Simulation summary

Within r2SCAN+rVV10, a (110)-oriented surface of monoclinic Ga2V2O7 [No. 12] (9.7 Å slab) is found to have a VBM depth below vacuum of 4.74 eV.

Within EAM (force field), a (100)-oriented surface of monoclinic Co2PtNi8 [No. 12] (12.3 Å slab) is found to have a specific surface energy of 2.23 J/m².